Computed values

PBE0-D3(BJ)/SMD//B3LYP-D4 run on aqueous cleavage of the Si-O bond of SiF2-O in the ring SiF2O(SiH2O) (a cluster model of strained SiO2) by water, 3 additional explicit water molecules, pure water, associative mechanism (remark: this method missed its lab check; rough, as its top isn't a saddle) finished: Δ‡G at 25 °C (greatest increase from the reactants or any preceding local minimum) = 23.9 kJ/mol, log10 of the pseudo-first-order Eyring rate constant per bond in s⁻¹ at 25 °C in pure water = 8.6
DLPNO-CCSD(T)/CBS//B3LYP-D4 plus ωB97M-V/SMD solvation run on aqueous Si(SiH3)3–F + H3O⁺ acid hydrolysis reaction (Si–F cleavage, cluster model of Si following a halogen etch), 1 further explicit water, etchant at 1 mol/L, direct path with no adduct (remark: this method missed its lab check; rough, as its top isn't a saddle; with so few waters the separated reactants lie too high, so the etchant seems too reactive) finished: Δ‡G at 25 °C (greatest increase from the reactants or any preceding local minimum) = 104.9 kJ/mol, log10 of the pseudo-first-order Eyring rate constant per bond in s⁻¹ at 25 °C and 1 mol/L etchant = -5.6